compound, space group, system, functional, remark, result
tetragonal Ga2ZnGeN4, I-42m, "(110) slab, ZnGeN2 termination above N, from the bulk band edges", DFT-HSE06, -, ionization energy 6.60 eV
monoclinic BiLiBr4, C2/m, -, r²SCAN+rVV10, -, "theoretical Eg (monolayer) 2.89 eV; theoretical Eg,dir (monolayer) 3.12 eV; theoretical Eg (monolayer, with SOC) 2.17 eV"
tetragonal Ti4Sr3BaO12, P4/mmm, "(001) slab, BaO termination above TiO2 and, on the other side, TiO2 termination above SrO, TiO2, SrO, TiO2 and SrO", DFT-r2SCAN, -, average surface energy of the two slab faces 1.09 J/m2; occupied surface-state level above the bulk VBM 0.96 eV; isotropic part of the mean tensile surface stress 2.4 N/m
ZnAl0.75Ga1.25O4, Fd-3m, random alloy, DFT-HSE06, -, theoretical band gap including spin-orbit coupling 4.91 eV
CsCl-type RuSi, Pm-3m, dilute Pt solute, DFT-r2SCAN, it replaces Ru, solution energy at the solubility limit 1.54 eV; ΔV 4.3 Å³ per solute atom
"orthorhombic lead(II,IV) oxide", Pbam, "(010) slab, Pb (out of PbO) termination above O (out of PbO) and O", DFT-r2SCAN, -, surface energy 0.44 J/m2
monoclinic MnNaCs2F6, C2/m, "(001) slab, a half-occupied layer of Na termination above F, from the bulk band edges", DFT-HSE06, -, ionization energy 4.72 eV
orthorhombic Y7GdO12, I2_12_12_1, -, DFT-r2SCAN, -, minimum yttrium–oxygen bond distance d_min 2.25 Å; minimum gadolinium–oxygen bond distance d_min 2.28 Å
orthorhombic Mo2O11P2, Pnma, H interstitial defect, r²SCAN with HSE06 band edges, -, number of unpaired spins in charge state +1 0.00; number of unpaired spins in charge state 0 1
CoNbO4, C2/m, interstitial Co, r²SCAN with HSE06 band edges, further charges may be stable, number of unpaired spins in charge state +2 3; number of unpaired spins in charge state +1 4
orthorhombic RuYB2, Pnma, "(100) slab, Y termination above 2 B", DFT-r2SCAN, -, scalar surface stress ½ Tr f (positive if tensile) 1.6 N/m
trigonal ZnMgO2, P3m1, -, DFT-r2SCAN, -, minimum magnesium–oxygen bond distance d_min 1.96 Å; minimum zinc–oxygen bond distance d_min 1.98 Å
triclinic VAgP2Se6, P1, -, r²SCAN+rVV10, -, exfoliation energy 16.8 meV Å⁻²; layer exfoliation energy (ΔE_exf) 59 meV per atom; ionisation energy I of the free-standing layer 5.66 eV; monolayer electron affinity 4.96 eV
α-Al2O3, R-3c, F on O's site next to Ge on Al's site, DFT-HSE06, some electrons of F_O–Ge_Al(-3) may be the host's own, metastable triple acceptor level (2-/3-) above Ev 7.33 eV; metastable triple acceptor level (2-/3-) below Ec 0.78 eV
Ba2Cu(PO4)2, C2/m, "(100) surface, ending in half a plane of Cu over O, from the bulk band edges", DFT-HSE06, -, E_vac − E_CBM 3.33 eV
cubic Zn3MgS4, P-43m, "N substituting for S, growth conditions giving the lowest defect formation energy", r²SCAN with HSE06 band edges, -, formation energy with the Fermi level at midgap 1.64 eV
tetragonal CoCs3Br5, I4/mcm, "(110) slab, a half-occupied layer of Cs2Br2 termination above Cs", r²SCAN+U+rVV10, -, surface energy 0.29 J/m2
monoclinic Zr8ON2, C2/m, "(100) slab, a half-occupied layer of O termination above Zr3N", DFT-r2SCAN, -, workfunction 3.71 eV
monoclinic Fe6Ge5, C2/m, "(001) slab, 2 Ge termination above 2 Fe", DFT-r2SCAN, -, workfunction 4.47 eV
hafnium silicate, -, "F interstitial migration, zircon-type, -1 charge state", RPA+ on r²SCAN's orbitals, this method missed its lab check, migration barrier along [0 0 1] 0.05 eV
cotunnite-type CaH2, Pnma, Y on Ca's site, r²SCAN with HSE06 band edges, -, number of unpaired spins in charge state +1 0.00; number of unpaired spins in charge state 0 1
cuprite (copper(I) oxide), -, pair made of a H interstitial defect and a H interstitial defect, DFT-HSE06, -, donor level (+/0) above Ev 0.24 eV; donor ionization energy (+/0) 1.79 eV
hexagonal SnSrSi3O9, P-6c2, "Li substituting for Sr, growth conditions giving the lowest defect formation energy", r²SCAN with HSE06 band edges, further charges may be stable, defect formation energy at the valence band maximum (q = 0) 2.50 eV; defect formation energy at the valence band maximum (q = -1) 4.18 eV
double perovskite MoCaSr2O6, -, "O vacancy, Wyck. 4e, frac. coords 0.36 0.23 0.05, defect's lowest-energy growth limit", r²SCAN with HSE06 band edges, further charges may be stable, defect formation energy at the valence band maximum (q = +2) -5.33 eV; defect formation energy at the valence band maximum (q = +1) -2.68 eV